First-principles data

* Mg<sub>2</sub>Hg<sub>3</sub>Zn<sub>2</sub>Te<sub>7</sub> [P1, No. 1], Al incorporated on the Zn sublattice (site 1 of 2), 1/4 substitution: HSE06 hybrid DFT calculated largest gap near E<sub>F</sub> 1.135 eV, calculated energy gap between occupied and unoccupied states 0.000 eV